Simulation summary

| compound | symmetry | system | method | result |
|---|---|---|---|---|
| Ca5Ta4O15 | #164 | p-type transport | r²SCAN with spin–orbit coupling | (PF/τ)_max (300 K, abs(S) ≥ 100 μV/K) 4.2 ×10¹⁰ W/(m K² s) |
| BaSb2O6 | #162 | electrons in the conduction band | HSE06 with spin–orbit coupling | max. power factor/τ (T = 300 K) 2.8 ×10¹⁰ W/(m K² s); max. power factor/τ (T = 600 K) 7.6 ×10¹⁰ W/(m K² s); max. power factor/τ (T = 900 K) 14 ×10¹⁰ W/(m K² s) |